Calculated properties

| Crystal | Space group | System | Functional | Mean nearest-neighbour (NN) spacing [Å] | Film thickness measured between the outermost atomic centers [Å] | Shortest interatomic distance [Å] |
|---|---|---|---|---|---|---|
| ordered Ga0.5Al0.5As0.5Sb0.5(11-20) surface | P3m1 | d_slab = 6.3 Å | DFT-PBE | 2.524 | 4.909 | 2.445 |